1. a-C56B44 (2.501 g/cc): r²SCAN+rVV10 (remark: a learned potential made the glass) elastic modulus 342 GPa, mean coordination number (MCN) 3.79, average bond distance 1.592 Å, formation energy 0.400 eV/atom, scalar pressure 1.9 GPa
2. a-Si17C63N5H15 (2.250 g/cc): r²SCAN+rVV10 (remark: a learned potential made the glass) elastic modulus 180 GPa, mean coordination number (MCN) 3.39, average bond distance 1.645 Å, formation energy 0.290 eV/atom, scalar pressure 1.7 GPa
3. a-Si30C56N14 (2.972 g/cc): r²SCAN+rVV10 (remark: a learned potential made the glass) elastic modulus 322 GPa, mean coordination number (MCN) 3.59, average bond distance 1.720 Å, formation energy 0.133 eV/atom, scalar pressure 5.1 GPa
4. amorphous C91Si9 at 3.102 g/cm³: r²SCAN+rVV10 (remark: a learned potential made the glass) elastic modulus 547 GPa, mean coordination number (MCN) 3.71, average bond distance 1.605 Å, formation energy 0.610 eV/atom, scalar pressure 6.0 GPa
5. amorphous B42C34N24 at 2.970 g/cm³: r²SCAN+rVV10 (remark: a learned potential made the glass) elastic modulus 509 GPa, mean coordination number (MCN) 3.81, average bond distance 1.561 Å, formation energy -0.155 eV/atom, scalar pressure 10 GPa
6. a-C65B35 (3.167 g/cc): r²SCAN+rVV10 (remark: a learned potential made the glass) elastic modulus 602 GPa, mean coordination number (MCN) 4.32, average bond distance 1.586 Å, formation energy 0.546 eV/atom, scalar pressure 33 GPa
7. amorphous C95B5 at 3.021 g/cm³: r²SCAN+rVV10 (remark: a learned potential made the glass) elastic modulus 662 GPa, mean coordination number (MCN) 3.71, average bond distance 1.539 Å, formation energy 0.600 eV/atom, scalar pressure 1.5 GPa
8. a-C75H25 (2.070 g/cc): r²SCAN+rVV10 (remark: a learned potential made the glass) elastic modulus 213 GPa, mean coordination number (MCN) 3.24, average bond distance 1.447 Å, formation energy 0.317 eV/atom, scalar pressure 3.1 GPa
9. a-Si30N22H48 (2.353 g/cc): r²SCAN+rVV10 (remark: a learned potential made the glass) elastic modulus 110 GPa, average bond distance 1.753 Å, formation energy -0.352 eV/atom, scalar pressure 11 GPa
10. a-B40C60 (2.718 g/cc): r²SCAN+rVV10 (remark: a learned potential made the glass) elastic modulus 440 GPa, mean coordination number (MCN) 3.97, average bond distance 1.592 Å, formation energy 0.428 eV/atom, scalar pressure 8.6 GPa
11. a-Si35C59H6 (2.712 g/cc): r²SCAN+rVV10 (remark: a learned potential made the glass) elastic modulus 263 GPa, average bond distance 1.821 Å, formation energy 0.346 eV/atom, scalar pressure -1.5 GPa
12. amorphous H37Si30N23O10 at 2.432 g/cm³: r²SCAN+rVV10 (remark: a learned potential made the glass) elastic modulus 106 GPa, average bond distance 1.710 Å, formation energy -0.863 eV/atom, scalar pressure 6.8 GPa
13. a-C85H15 (2.180 g/cc): r²SCAN+rVV10 (remark: a learned potential made the glass) elastic modulus 251 GPa, mean coordination number (MCN) 3.20, average bond distance 1.448 Å, formation energy 0.421 eV/atom, scalar pressure 3.2 GPa
14. a-C89H11 (2.407 g/cc): r²SCAN+rVV10 (remark: a learned potential made the glass) elastic modulus 328 GPa, mean coordination number (MCN) 3.22, average bond distance 1.456 Å, formation energy 0.499 eV/atom, scalar pressure 3.7 GPa
15. a-Si20C53N27 (3.070 g/cc): r²SCAN+rVV10 (remark: a learned potential made the glass) elastic modulus 356 GPa, mean coordination number (MCN) 3.40, average bond distance 1.601 Å, formation energy -0.0427 eV/atom, scalar pressure 11 GPa
16. amorphous C48B42H10 at 1.727 g/cm³: r²SCAN+rVV10 (remark: a learned potential made the glass) elastic modulus 155 GPa, mean coordination number (MCN) 3.64, average bond distance 1.600 Å, formation energy 0.342 eV/atom, scalar pressure -4.3 GPa